Simulation summary

We ran r2SCAN+rVV10 on PdSiTe4 [C2/m] and found that its distance of closest approach between atoms of different layers is 3.71 Å.

When AsP3 [Cm] is calculated with r2SCAN+rVV10, the distance of closest approach between atoms of different layers is 3.70 Å.